Simulation summary

Sn4CoPd2 (C2/m), -1.5% biaxial strain in the (001) plane by r2SCAN meta-GGA → lattice parameter along the a axis 12.98 Å, b 3.625 Å, c lattice constant 6.649 Å, ρ 8.928 g/cm³, average nearest-neighbor distance ⟨dNN⟩ 2.597 Å, min. Pd–1NN distance 2.667 Å
LuNiGa5 (P4/mmm), +4.5% biaxial strain in the (001) plane, other dimensions held by HSE06 hybrid DFT → density of states N(E) averaged over approximately EF ± 0.2 eV 0.352 states/eV per atom, strain energy Es 39.39 meV/atom, direction-averaged in-plane stress σip (positive for tension) 7.378 GPa